First-principles data

crystal	symmetry	case	theory	remark	work function φ [eV]
Ni₅Si	P6̄2m	(101̄0) face, 14.7 Å thick layer	r²SCAN+rVV10	-	4.7
YFeAl₄	Pmma	(001) face, 13.3 Å thick layer	GGA-PBEsol	-	3.7
NiSiP₂	P3m1	(112̄0) face, 6.9 Å thick layer	TASK	-	5.3
Nb₂In₅	P4/mbm	(100) face, 5.0 Å thick layer	HSE12s+SOC	-	4.5
La₂IrPd	P2₁/m	(010) face, 8.7 Å thick layer	GGA-PBEsol	-	3.1
Zn₂In₂S₅	R3m	2D form, 2L	r²SCAN+D3(BJ)	doubtful	3.5
LaIrSbO₆	P312	(112̄0) face, 7.9 Å thick layer	GGA-PBEsol	-	5.4
Fe₄CoPt₃	I4/mmm	(100) face, 5.6 Å thick layer	HSE	doubtful: the cells may be in different spin or electronic states, so their differences needn't come from the stated change	4.7
Ir₂CoAl	P3m1	(112̄0) face, 6.8 Å thick layer	r²SCAN	doubtful	4.5
BaFeTeO₆	P312	(112̄0) face, 7.6 Å thick layer	GGA-PBEsol	-	6.2
Ta₅W₂	R3̄m	(0001) face, 13.0 Å thick layer	r²SCAN	-	3.7
HfNiGe₂	P4/nmm	(100) face, 7.6 Å thick layer	SOGGA	-	4.2